Simulation summary

the 1st TS of Cd-Te scission in CdTe wet etching (etchant HF, water solvent, cluster model Cd(OH)(H2O)2-TeH) (3 further explicit waters, etchant at 1 mol/L, a path on which the metal first binds the new group; at this point: Cd-F forms) was studied in ωB97M-V/SMD//B3LYP-D4, where its WBI(Cd–Te_leaving) equals 0.43, its IAO charge on the central Cd atom equals 1.45 e, its IAO partial charge of the leaving tellurium atom equals -0.67 e and its Wiberg bond index (WBI) for the incipient Cd–F bond equals 0.04.